Compound; Symmetry; System; Functional; Remark; Result
Mn₃Fe₃Pt₂Ni₄; P2/m, No. 10; neutral Ni_Mn defect (next to 4 Mn, 4 Ni and 4 Pt), 36-atom supercell; r2SCAN-L; -; "density of states within about 0.4 eV of the Fermi level 0.705 states/eV per atom; spin polarisation near the Fermi level -27.19 %; net spin moment of the cell 47.19 μB; largest spin moment on one atom 3.500 μB"
MgLaPt₄Al₂; R3̄m, No. 166; Cd_Al defect, sublattice concentration 1/8; DFT (r2SCAN); -; density of states within about 0.4 eV of the Fermi level 0.368 states/eV per atom
dihafnium sulfide; P6₃/mmc, No. 194; Ga_Hf defect, sublattice concentration 1/16; r2SCAN+rVV10; -; density of states within about 0.4 eV of the Fermi level 0.365 states/eV per atom
CaNb3O8; Cm; neutral Nb interstitial, 36-atom cell; MVS; -; density of states within about 0.4 eV of the Fermi level 0.371 states/eV per atom
Ca₂Co₄Ge₃P; P4mm, No. 99; Ni_Co defect (next to 2 Ge and 2 P), doped with 25% nickel; rVV10; -; "density of states within about 0.4 eV of the Fermi level 0.594 states/eV per atom; spin polarisation near the Fermi level -5.34 %; net spin moment of the cell 1.071 μB; largest spin moment on one atom 0.745 μB"
Y₂ZrP₃; I4/mmm, No. 139; neutral Pᵢ defect, 30-atom supercell; DFT-LDA; -; density of states within about 0.4 eV of the Fermi level 0.257 states/eV per atom
Ta3Nb2Pt; Cmmm; -; MGGAC; -; density of states within about 0.4 eV of the Fermi level 0.773 states/eV per atom
AuIn₂; Fm3̄m, No. 225; Hf_In defect, doped with 12.5% hafnium; optB88-vdW; -; density of states within about 0.4 eV of the Fermi level 0.422 states/eV per atom
Cr2TiW2N5; P3m1; -; hybrid DFT (HSE06); -; density of states within about 0.4 eV of the Fermi level 0.514 states/eV per atom
Pt₅Cu; P4/mmm, No. 123; -; DFT (PBEsol); -; density of states within about 0.4 eV of the Fermi level 1.326 states/eV per atom
anti-ThCr2Si2-type La₂BiO₂; -; -; TM; -; density of states within about 0.4 eV of the Fermi level 0.160 states/eV per atom
PdAu3Al; C2/m; -; DFT (PBEsol); -; density of states within about 0.4 eV of the Fermi level 0.310 states/eV per atom
Fe2Co3Pt5; P4/mmm; Ir substituting for Pt (site 1 of 3), 20% Ir; DFT (PBEsol); -; "density of states within about 0.4 eV of the Fermi level 1.175 states/eV per atom; spin polarisation near the Fermi level -24.76 %; net spin moment of the cell 10.57 μB; largest spin moment on one atom 2.873 μB"
Ti₃Nb₁₃; Amm2, No. 38; Mo_Ti defect (next to 12 Nb and 2 Ti), sublattice concentration 1/6; DFT (PBEsol); -; density of states within about 0.4 eV of the Fermi level 1.431 states/eV per atom
Yb₂Pd₂In; P4/mbm, No. 127; neutral V_Pd defect, 40-atom supercell; DFT (r2SCAN); doubtful: the average over energy may be far from the value at the Fermi level itself, and can even change the other way; density of states within about 0.4 eV of the Fermi level 5.121 states/eV per atom
La₂IrSn₈; Cmmm, No. 65; Ga_Sn defect (site 2 of 3), sublattice concentration 1/24; DFT (PBEsol); -; density of states within about 0.4 eV of the Fermi level 0.405 states/eV per atom
Ca₂Pt₄GaSn₃; P4̄m2, No. 115; -; OFR2; -; density of states within about 0.4 eV of the Fermi level 0.483 states/eV per atom
Ni₉Ge₂As; P4/mmm, No. 123; -; r2SCAN-L; doubtful: the average over energy may be far from the value at the Fermi level itself, and can even change the other way; density of states within about 0.4 eV of the Fermi level 0.674 states/eV per atom
Ba2ScPd4Sn3; P-4m2; neutral Sc-on-Pd antisite (site 3 of 3), 30-atom cell; hybrid DFT (HSE06); -; density of states within about 0.4 eV of the Fermi level 0.480 states/eV per atom
MnRh₄NiGa₂; P4/mmm, No. 123; neutral V_Ga defect (site 1 of 2), 32-atom supercell; DFT (PBEsol); -; "density of states within about 0.4 eV of the Fermi level 0.927 states/eV per atom; spin polarisation near the Fermi level 4.09 %; net spin moment of the cell 22.93 μB; largest spin moment on one atom 3.423 μB"
Pd₃Sn₂S₂; I2₁3, No. 199; -; WC; -; density of states within about 0.4 eV of the Fermi level 0.344 states/eV per atom
HfPd2Si2; I4/mmm; -; DFT (r2SCAN); -; density of states within about 0.4 eV of the Fermi level 0.440 states/eV per atom
HfWTi₂O₈; C222, No. 21; neutral V_O defect (next to 1 Hf and 2 Ti), 36-atom supercell; hybrid DFT (HSE06); -; "density of states within about 0.4 eV of the Fermi level 0.085 states/eV per atom; spin polarisation near the Fermi level 95.49 %; net spin moment of the cell 6 μB; largest spin moment on one atom 0.882 μB"
BaMg₇Al₅; Cm, No. 8; neutral V_Mg defect (next to 6 Al, 1 Ba and 7 Mg), 26-atom supercell; sX-LDA; -; density of states within about 0.4 eV of the Fermi level 0.401 states/eV per atom